crystal	system	method	remark	effective coordination number in cation layer 1 (counted from the surface, mean of both faces)	effective coordination number in cation layer 2 (counted from the surface, mean of both faces)	effective coordination number in cation layer 3 (counted from the surface, mean of both faces)
M-phase (P21/c) Hf0.5Zr0.5O2 (010) film with 6 layers of metal ions and vacuum on both sides	Hf/Zr alternating plane by plane, ε_xx = ε_yy = +3%, unpassivated	r2SCAN+rVV10	not checked against measurements	5.2	6.4	6.45